Computed values

r²SCAN with HSE06 band edges gives a La atom occupying a Ca lattice site in Ca₂Pt₃O₈ in R-3m, #166 (atomic chemical potentials pinned by the products of host decomposition) (remark: further charges may be stable) a formation energy at the VBM for charge state +1 of -0.66 eV and a formation energy at the VBM for charge state 0 of 1.29 eV.
r²SCAN with HSE06 band edges gives antisite Mo on the In sublattice in Bi₃InMo₂O₁₂ in C2/c, #15 (Δμ at the growth limit of lowest defect ΔH_f) a formation energy at the VBM for charge state +3 of -6.87 eV, a formation energy at the VBM for charge state +2 of -4.47 eV, a formation energy at the VBM for charge state +1 of -1.88 eV and a formation energy at the VBM for charge state 0 of 1.26 eV.
r²SCAN with HSE06 band edges predicts that a B atom occupying an O lattice site in cubic Y₂O₃ (Δμ at the growth limit of lowest defect ΔH_f) (remark: further charges may be stable) has a formation energy at the VBM for charge state -3 of 18.80 eV.
r²SCAN with HSE06 band edges predicts that an Er atom occupying a Zr lattice site in alpha-ZrW₂O₈ (Δμ at the growth limit of lowest defect ΔH_f) has a formation energy at the VBM for charge state 0 of 1.79 eV and a formation energy at the VBM for charge state -1 of 3.27 eV.